Simulation summary

PbMnIn2I6 (R3) by r²SCAN+U+rVV10 → splitting between the top valence band and the next same-spin band 0.01 eV
BaSnTe2 (P2_1/c) by r²SCAN+rVV10 → electron occupation of the 5p subshell per barium atom 6.0, occupied Ba 5p band center relative to the valence band maximum -12.98 eV, electron occupation of the 5s subshell per tin atom 1.8, occupied Sn 5s band center relative to the valence band maximum -5.82 eV, electron occupation of the 5p subshell per tin atom 2.1, electron occupation of the 5s subshell per tellurium atom 1.8
La2Pd2Al (C2/c) by DFT-r2SCAN → formation enthalpy -0.82 eV/atom
La4Pt2Cu5 (P2/m) by DFT-r2SCAN → atomic volume 22.4 Å3/atom
Mg8Zn (I4/mmm) by DFT-r2SCAN → width of the photon-energy range with hyperbolic dispersion 0.00 eV, interband ε_2 averaged over 800–2500 nm 58
Ag5OF5 (C2/m) by DFT-r2SCAN → distance between the nearest silver and oxygen atoms 2.20 Å, distance between the nearest silver and fluorine atoms 2.26 Å
Y2NbIr4Ge3 (P-4m2) by DFT-r2SCAN → CIELAB lightness L* 72, CIELAB a* (+ red, − green) 1, b* (CIELAB color) -4, C*_ab 4
Rb3Dy2TmS6 (C2/m) by DFT-HSE06 (remark: 4f levels left out) → computed direct band gap 3.63 eV
C4H10Bi (P2_1/c) by r²SCAN+rVV10 → effective electron mass at 2° to the c direction 0.72 m_e, electron effective mass along the b axis 1.3 m_e, effective mass of conduction electrons along a direction inclined 2° to the reciprocal lattice vector a* 12 m_e
MnNiRuZn (P4mm) by DFT-r2SCAN → ρ × λ (worst axis) 19.7 ×10⁻¹⁶ Ω m², spin polarization of the current 35 %
PdCu3N (Pm-3m) by DFT-r2SCAN → atomic volume 11.4 Å3/atom
YIrH3 (Cmcm) by DFT-r2SCAN → Drude plasma frequency 4.38 eV, √⟨v_F²⟩ 9.72 ×10⁵ m/s, resistivity–mean free path product (ρλ) 25.2 ×10⁻¹⁶ Ω m², ħω_p,min 0.72 eV, maximum plasma energy ħω_p 7.51 eV, product of resistivity and electron mean free path along the most favourable axis 8.61 ×10⁻¹⁶ Ω m²
Hf2Rh2Ag (P4/mbm) by DFT-r2SCAN → main component V_zz of the EFG tensor at Ag 12.8 ×10²¹ V/m², Ag-site field-gradient asymmetry parameter 0.00
UVCl6 (C2/m) by r²SCAN+U+rVV10 → average volume of uranium atoms by Bader partitioning 18.9 Å3, average volume of vanadium atoms by Bader partitioning 11.0 Å3, average volume of chlorine atoms by Bader partitioning 29.6 Å3
Na4SeO5 (P-1) by DFT-r2SCAN → E_hull 0.0 meV atom⁻¹, cohesive energy 3.59 eV/atom, theoretical density 3.45 g/cm3
CsGdMnSe3 (Cmcm) by r²SCAN+rVV10 → total magnetic moment per atom 0.00 μB/atom
Nb2NiPd (P4/mmm) by DFT-r2SCAN → 450 nm reflectance 51 %, 550 nm reflectance 60 %, 633 nm reflectance 67 %, 650 nm reflectance 67 %
Ba2OsH6 (Fm-3m) by r²SCAN shifted to the HSE06 gap → energy at which direct absorption first reaches 10 per micrometre 4.14 eV, α_direct at λ = 589 nm 0.00 per μm, photovoltaic efficiency limit of a 0.5 μm film from direct optical transitions 1.3 %
AgVS2 (C2/m) by DFT-r2SCAN → distance between the nearest vanadium and sulfur atoms 2.33 Å, distance between the nearest silver and sulfur atoms 2.42 Å
C15H12O2 (P2_1) by r²SCAN+rVV10 → elastic stiffness constant C46 0.1 GPa
KScIn2Br6 (R-3) by r²SCAN+rVV10 → ab-plane hole mass 2.8 m_e, hole mass parallel to the c-axis 4.6 m_e
Na4FeO3 (Cc) by r²SCAN+U → maximum spin moment within an atomic sphere 3.27 Bohr magnetons, energy of the lowest competing magnetic order relative to the lowest altermagnetic order -0.5 meV per magnetic atom
TaVO4 (Cmmm) by r²SCAN+U → electron effective mass along the b axis 0.53 m_e, electron effective mass along c 0.63 m_e, electron m* (∥ a) 8.6 m_e
Hf3CTe (Cmcm) by DFT-r2SCAN → DOS(E_F) (with SOC) 0.27 per eV per atom